First-principles data

Formula	Space group	Case	expt.	Theory	Result
Pd3Cu3Sn2	R-3m	on the lattice of Ni3Cu3Sn2	-	DFT (PBEsol)	N(E) within ~0.2 eV of E_F 0.320 states/eV per atom
MnAl	Pm-3m	-	MnAl (τ, P4/mmm): ordered moment = 1.94 μB (for Mn)	DFT (PBE)	N(E) within ~0.2 eV of E_F 0.964 states/eV per atom; mean carrier speed at the Fermi energy 2.719 10⁵ m/s; spin polarization near the Fermi level -66.17 %; maximum spin magnetic moment on a single atom 2.149 μB
Hf4Al2CN	#164	-	-	rev-vdW-DF2	N(E) within ~0.2 eV of E_F 0.370 states/eV per atom
AgCu2Pb	F-43m	on the lattice of AgCu2Sn	-	DFT-LDA	N(E) within ~0.2 eV of E_F 0.192 states/eV per atom; mean carrier speed at the Fermi energy 12.50 10⁵ m/s